Calculated properties

Compound & Space group & Theory & Result \\
\hline
Ga$_{2}$Bi$_{2}$BaO$_{7}$ & No. 5 & r2SCAN meta-GGA & computed minimum vertical band gap in the presence of SOC 3.37 eV \\
RbZnP3O9 & R32 & HSE06 hybrid DFT & electronic part of the relative permittivity (ε$_{el}$) 2.22; optical index n 1.49; birefringence 0.014; below-gap reflectance 0.039; optical polarizability 15.4 Å³ per formula unit \\